Simulation summary

Task: estimate the AM05 result for C$_{5}$Ta$_{2}$Zr$_{3}$ (space group C2/m, monoclinic).
Answer: computed band gap 0.00 eV

Task: estimate the DFT-r2SCAN result for BiIn$_{2}$O$_{6}$Sb (space group R3, rhombohedral).
Answer: mass per unit volume 7.271 g/cm^3, mean nearest-neighbour (NN) spacing 2.088 Å, a 5.910 Å, lattice parameter c 14.87 Å, average distance from Bi to its 6 nearest neighbors 2.464 Å and average distance from Sb to its 6 nearest neighbors 2.413 Å